Formula  Space group  Method  Result
tetragonal LiSiBO4  I-4, #82  HSE  high-frequency dielectric constant ε∞ 2.56; lowest zone-center optical phonon frequency 271 cm^-1; max. Gamma-point phonon frequency (incl. LO/TO splitting) 1198 cm^-1
La4PtIn12  Im-3m  r²SCAN  phonon-limited resistivity at 300 K along the most conductive direction (r2SCAN) 31.41 μΩ-cm